* Si, C_Si-Au_Si associate, charge 0, spin 1/2, about Cs symmetry, nucleus: Si with 4 Si at 2.36 Å, 3.87 Å from the atom with the most spin: PBEsol on HSE06 geometries Voronoi spin population of the atom 0.022 electrons